DFT results

HSE06 predicts that a dangling bond on a Ga atom bonded to three N, with O added, near the interface of SiO2 on the polar orientations of GaN (depth 0.7 Å in the GaN, Ga-polar (0001) face against SiO2, interface 1) (remark: one site in one model; a lower structure may be missing; the passivant also bonds to other atoms; this method missed its lab check) has a transition level above valence band of GaN (+1/0) of 0.95 eV and a transition level above valence band of GaN (0/-1) of 1.04 eV.
r2SCAN gives a V_N carrying 2 extra H atoms near the Si3N4 interface with the polar faces of GaN (depth 6.0 Å in the GaN, N-polar (000-1) face against Si3N4, interface 2) (remark: one site in one model; one charge is only metastable; the same calculation in HSE06 missed its lab check) a transition level above valence band of GaN (+1/0) of 2.73 eV, a transition level above valence band of GaN (+1/-1) of 2.57 eV and a transition level above valence band of GaN (0/-1) of 2.40 eV.
TASK predicts that Al2SiO5/GaN(0001) interface with a nearby nitrogen vacancy (depth 0.8 Å in the GaN, N-polar (000-1) face against Al2SiO5, interface 2) (remark: one site in one model; one charge is only metastable; the same calculation in HSE06 missed its lab check) has a transition level above valence band of GaN (-1/-2) of 3.87 eV and a transition level above valence band of GaN (-2/-3) of 4.11 eV.